DFT results

GGA-PBEsol predicts that Pt2Li3AgH4 (C2) has a ⟨d_NN⟩ for Ag of 1.860 Å. r²SCAN gives a (110)-oriented surface of B20 NiSi (film 9.5 angstroms in thickness) an electronic density of states near the Fermi level (within about 0.2 eV) of 0.371 states/eV per atom. GGA-PBE gives YSc2InN4 (P4mm) a theoretical widest gap in the density of states around E_F of 0.431 eV and a theoretical E_LUMO − E_HOMO of 0.431 eV. r²SCAN predicts that a (11-20)-oriented surface of SnSiC2 (P63mc) (film 8.4 angstroms in thickness) has a CBM depth below vacuum of 4.30 eV. BLYP predicts that a (100)-oriented surface of lautite (CuAsS) (Pnma) (film 5.6 angstroms in thickness) (remark: doubtful: it includes the strain energy of another functional's geometry) has a surface energy σ of 0.23 J m⁻². optB88-vdW predicts that a (10-10)-oriented surface of ZrTa2C3 (P-3m1) (film 8.3 angstroms in thickness) has an electronic density of states near the Fermi level (within about 0.2 eV) of 0.349 states/eV per atom. GGA-PBE gives a (100)-oriented surface of Cu2CdTiS4 (I-42m) (film 13.6 angstroms in thickness) a CBM depth below vacuum of 5.65 eV. r²SCAN+D3(BJ)-ATM gives a neutral Hf vacancy (site 1 of 2) in Hf2ZrTiO8 (Pm) (24-atom cell) a total spin magnetic moment of the cell of 4 μB and a maximum local spin moment of 0.776 μB. GGA-PBEsol predicts that a (10-10)-oriented surface of LuS (P63/mmc) (film 12.5 angstroms in thickness) has a surface energy σ of 1.06 J m⁻². vdW-DF-cx predicts that CaCu5 (P6/mmm) has an electronic density of states near the Fermi level (within about 0.4 eV) of 0.391 states/eV per atom. GGA-PBEsol gives a Cd(Tl) center in KTlCr2F6 (Fm-3m) (1 of 4 replaced) an a-axis lattice constant of 8.246 Å, a mean distance between the dopant and its 12 nearest neighbours of 3.030 Å and a relative change in mean atomic volume of -1.445 %. GGA-PBEsol gives LiAgTa2O6 (R32) an E_f of -2.40 eV atom⁻¹.